According to HSE06 hybrid DFT, the Cu interstitial in cubic gallium phosphide (charge state +1) has a Cu–P distance to the 4 nearest P neighbors of 2.40 Å, a Cu–P bond-stretching force constant (4 nearest P neighbours) of 2.5 eV/Å², a Cu–Ga distance to the 6 nearest Ga neighbors of 2.79 Å and a Cu–Ga bond-stretching force constant (6 nearest Ga neighbours) of 1.1 eV/Å².